{"formula": "HgSnZn2Te4", "sg": "C2/m", "xc": "DFT (r2SCAN)", "E_form [eV atom⁻¹]": -0.21}
{"formula": "Ba3CaS4", "sg": "P4/mmm", "xc": "PET-OMat-S (machine-learned potential)", "E_form [eV atom⁻¹]": -2.04}
{"formula": "rhombohedral W2S3Se", "sg": "R3m, rhombohedral", "case": "R3m chemical order, 20% hetero-pairs", "xc": "rVV10", "E_form [eV atom⁻¹]": -0.78}
{"formula": "monoclinic tricalcium dinitride", "sg": "C2/m, monoclinic", "xc": "MACE-MPA-0 (machine-learned potential)", "E_form [eV atom⁻¹]": -0.78, "experimental value": "Ca3N2 (Ia-3): formation enthalpy -103.2 kcal/mol"}
{"formula": "tetragonal Mn3Rh intermetallic", "sg": "P-4m2, tetragonal", "xc": "DFT (LDA)", "remark": "doubtful: it includes the strain energy of another functional's geometry", "E_form [eV atom⁻¹]": 0.03}
{"formula": "rhombohedral In2Sn3S3Te3", "sg": "R3m, rhombohedral", "xc": "hybrid DFT (HSE06)", "remark": "doubtful: it includes the strain energy of another functional's geometry", "E_form [eV atom⁻¹]": -0.32}
{"formula": "HfH2Se2", "sg": "C2/m", "xc": "RPA@r2SCAN", "E_form [eV atom⁻¹]": -0.86}
{"formula": "orthorhombic thallium lead triiodide", "sg": "Cmcm, orthorhombic", "xc": "DFT (LDA)", "remark": "doubtful: it includes the strain energy of another functional's geometry", "E_form [eV atom⁻¹]": -0.86}
{"formula": "trigonal Cs3RbK2Bi2 intermetallic", "sg": "P3m1, trigonal", "xc": "DFT (r2SCAN)", "E_form [eV atom⁻¹]": -0.51}
{"formula": "trigonal Mg3Hg3Se5Te", "sg": "P3m1, trigonal", "xc": "SG4", "E_form [eV atom⁻¹]": -0.62}
{"formula": "tetragonal lithium magnesium cadmium fluoride Li2MgCdF6", "sg": "P4/mmm, tetragonal", "xc": "PET-MAD-S 1.6+D3(BJ) (machine-learned potential)", "E_form [eV atom⁻¹]": -2.81}
{"formula": "rhombohedral Mg4Au3Ga intermetallic", "sg": "R-3m, rhombohedral", "xc": "DFT (r2SCAN)", "E_form [eV atom⁻¹]": -0.50}